Crystal & System & Functional & Remark & Segregation energy from an interstitial site in bulk Al3Sc (negative if bound) (most stable site) [eV] \\
\hline
F interstitial at the Σ5 (310)/[001] symmetric tilt GB in Cu3Au-type Al$_3$Sc & one solute atom per 1.06 nm² & DFT (PBEsol) & not checked against measurements & -1.29 \\